Simulation summary

According to PBEsol+SOC, the (110) surface of FeRhPdZn (F-43m) (4.2 Å film) has a work function of 4.79 eV.

At the HISS level, ZnCu2Sr2(100) surface (No. 71) (8.5 Å thick film) shows a work function of 2.60 eV.

According to PBEsol, Pt6Y2P(0001) surface (No. 166) (17.0 Å thick film) has a work function of 4.86 eV.

According to HSE06, a (010) film of TiPt2 (about 8 Å thick, with Ag for the outermost Pt) (remark: doubtful) has a work function of 4.07 eV.

According to SG4, Sc4Te4Se(110) surface (No. 12) (15.1 Å thick film) has a work function of 3.61 eV.

According to r2SCAN, a (110)-oriented film of Zr4ScN5 (~10 Å thick ({210} of the parent cubic lattice)) has a work function of 2.29 eV.

According to LDA, the (010) surface of Ti5In (Amm2) (5.9 Å film) (remark: doubtful: the cells may differ in a second way, such as a distortion that only some of them made, so their differences needn't come from the stated change) has a work function of 3.92 eV.

According to r2SCAN, a (100)-oriented film of Sc6CN2 (about 14 Å thick, orientation given in the ordered crystal's axes, with gallium in place of the outermost scandium) has a work function of 4.30 eV.

According to PBEsol, a (001)-oriented film of NiSi (thickness ≈ 11 Å, Pt substituted for the outermost Ni) has a work function of 4.67 eV.

At the r2SCAN level, Al4NiIr2Ru(110) surface (No. 99) (6.3 Å thick film) shows a work function of 4.96 eV.

According to HSE06, the (001) surface of Sr2Rh3Sb4 (Fmmm) (13.3 Å film) has a work function of 3.61 eV.

According to HSE06, Pt5Y4Ca(101) surface (No. 123) (10.2 Å thick film) has a work function of 3.59 eV.

At the r2SCAN level, the (001) surface of InSn3Bi (P21/m) (8.7 Å film) shows a work function of 4.24 eV.

According to HSE12s, InPt4Sc3(10-10) surface (No. 166) (4.0 Å thick film) has a work function of 3.48 eV.

According to HSE06, Ga3Ni4Mg(10-10) surface (No. 166) (5.9 Å thick film) has a work function of 4.03 eV.

According to PBEsol, Mo2N(100) surface (No. 59) (5.7 Å thick film) has a work function of 4.12 eV. In the lab, Mo2N (phase not stated) shows a work function of 5.33 eV.

At the LDA level, ZnCuTi4(110) surface (No. 123) (10.3 Å thick film) shows a work function of 4.09 eV.

According to HSE06, Ni3Nb(0001) surface (No. 166) (19.2 Å thick film) has a work function of 4.93 eV.

According to HSE06, the (11-20) surface of KZrTe2 (R3m) (6.1 Å film) has a work function of 3.43 eV.

At the optPBE-vdW level, Ir5Ti(010) surface (No. 65) (11.6 Å thick film) shows a work function of 5.21 eV.

At the BEEF-vdW level, Nb2TaAs(110) surface (No. 82) (14.5 Å thick film) shows a work function of 4.00 eV.

At the PBEsol level, MoWGe4(010) surface (No. 65) (8.2 Å thick film) shows a work function of 4.43 eV.

At the r2SCAN level, a (100)-oriented film of Pd3W (approximately 9 Å in thickness, {0001}-oriented in the parent hexagonal frame, platinum in place of the outermost palladium) shows a work function of 5.35 eV.

According to PBEsol, the (010) surface of La2NiGaSi2 (Imm2) (6.3 Å film) has a work function of 3.37 eV.